Simulation summary

According to DFT-LDA, a sheet of BiClTe in P6$_{3}$mc (layer number N = 1) (remark: doubtful: it includes the strain energy of another functional's geometry) has a formation energy of -0.6 eV per atom.
According to DFT-LDA, the (11$\bar{2}$0) surface plane of HfN$_{2}$Ta in P$\bar{6}$m2 (4.5 Å thick layer) has a density of states within about 0.2 eV of the Fermi level of 0.706 states/eV per atom.
At the GGA-PBE level, the (010) surface of PdNiSi2 in Pmc21 (17.5 Å film) shows a work function of 4.3 eV.
According to optB88-vdW, a sheet of HfSSe in P2/m (2 layers) has an ionization energy of 6.1 eV.
According to GGA-PBEsol, a neutral missing Al atom in ordered Ga$_{0.5}$Al$_{0.5}$As$_{0.5}$Sb$_{0.5}$ in R3m (28 atoms per supercell) (remark: doubtful) has a net spin moment of the cell of 0.244 μB and a largest spin moment on one atom of 0.024 μB.
According to GGA-PBEsol, Ba$_{5}$Cs$_{4}$Na$_{3}$ in Amm2 has a formation energy of 0.1 eV per atom.
At the GGA-PBE level, the (100) surface plane of HfO$_{6}$SnSr$_{2}$ in I4/m (11.4 Å thick layer) shows a calculated band gap of 2.6 eV.
According to GGA-PBEsol, a (100) film of AsIn$_{3}$PSb (~9 Å thick ({100} of the parent tetragonal lattice)) has an electron affinity of 4.2 eV.
At the GGA-PBEsol level, a neutral missing Sn atom in CSnTi$_{2}$ MAX phase (32 atoms per supercell) shows a density of states within about 0.4 eV of the Fermi level of 0.548 states/eV per atom.
According to r²SCAN, Ti2PbBiO6 in R3 (remark: doubtful: it includes the strain energy of another functional's geometry) has a formation energy of -2.4 eV per atom.
According to GGA-PBE, a neutral missing Mg atom (site 1 of 2) in ordered MgSn$_{0.5}$Ge$_{0.5}$O$_{3}$ in R3 (40 atoms per supercell) has a net spin moment of the cell of 2 μB and a largest spin moment on one atom of 0.267 μB.
At the HSEsol level, a (100) film of PaSb$_{2}$ (around 9 angstroms thick, outermost antimony swapped out for arsenic) shows an electron affinity of 4.0 eV.